crystal	symmetry	system	method	remark	result
Li₂Si	R-3m	neutral Li monovacancy (13-fold site), 24 atoms per supercell	r²SCAN	-	density of electronic states g(E) within roughly 0.4 eV on either side of the Fermi level 0.174 states/eV per atom
B2 AlRu	Pm-3m	Nb substituting for Al, 12.5% Nb	rev-vdW-DF2	doubtful	density of electronic states g(E) within roughly 0.4 eV on either side of the Fermi level 0.628 states/eV per atom
Pt	Fm-3m	Au substituting for Pt, 1 in 27	LAK	doubtful	density of electronic states g(E) within roughly 0.4 eV on either side of the Fermi level 1.364 states/eV per atom
Si₃C₂Ge	I-4m2	Ga atom occupying a Si lattice site (next to 4 C), 1 of 15 replaced	PBE	-	density of electronic states g(E) within roughly 0.4 eV on either side of the Fermi level 0.186 states/eV per atom
Hf4CN3	R-3m	-	r²SCAN	-	density of electronic states g(E) within roughly 0.4 eV on either side of the Fermi level 0.230 states/eV per atom
rhodium ditelluride	Pa-3	-	PBEsol	-	density of electronic states g(E) within roughly 0.4 eV on either side of the Fermi level 0.632 states/eV per atom
MoVC	I-4m2	W atom occupying a Mo lattice site, 25% W doping	PBE	-	density of electronic states g(E) within roughly 0.4 eV on either side of the Fermi level 0.717 states/eV per atom
Si₂CGe	Pmc2₁	-	r²SCAN	-	density of electronic states g(E) within roughly 0.4 eV on either side of the Fermi level 0.078 states/eV per atom
WSiC₂	P3m1	B atom occupying a C lattice site (next to 3 Si and 1 W), 1 of 16 replaced	AM05	-	density of electronic states g(E) within roughly 0.4 eV on either side of the Fermi level 0.342 states/eV per atom
PbSiGe₂	P-4m2	-	PBE	-	density of electronic states g(E) within roughly 0.4 eV on either side of the Fermi level 0.099 states/eV per atom
VNbTa₄C₄	C2/m	Zr atom occupying a Ta lattice site (site 1 of 2), 25% Zr doping	r²SCAN	-	density of electronic states g(E) within roughly 0.4 eV on either side of the Fermi level 0.275 states/eV per atom
Co₄NbTa	F-43m	-	PBE	-	density of electronic states g(E) within roughly 0.4 eV on either side of the Fermi level 1.465 states/eV per atom; largest local spin magnetic moment μ_spin 0.241 Bohr magnetons
NbTa₂AsC₂	Pm	-	WC	-	density of electronic states g(E) within roughly 0.4 eV on either side of the Fermi level 0.532 states/eV per atom
Al₃Rh₂Ir	C2/m	-	LDA	doubtful	density of electronic states g(E) within roughly 0.4 eV on either side of the Fermi level 0.283 states/eV per atom
Sn2Pb3Ge5	C2	-	PBE+D3(BJ)	-	density of electronic states g(E) within roughly 0.4 eV on either side of the Fermi level 0.128 states/eV per atom
fcc copper	-	-	AM05	-	density of electronic states g(E) within roughly 0.4 eV on either side of the Fermi level 0.281 states/eV per atom